Calculated properties

clean RuAl(110) surface, surface Ru atom (bonded to 6 Al and 4 Ru, and to I of the adsorbate; 0.1 Å above the adsorbate-free surface's top heavy atom; one of 4 alike) beside intact adsorbed SiI4, coverage 1.00 × 10¹⁴ cm⁻²
functional: r2SCAN+rVV10
remark: at best metastable, as a reacted form is lower
shortest Ru–Al bond: 2.54 angstrom
length of the longest ruthenium–aluminum bond: 2.64 angstrom
minimum Ru–Ru bond length: 2.94 angstrom
d_max(Ru–Ru): 3.03 angstrom
surface–adsorbate Ru–I bond length: 2.75 angstrom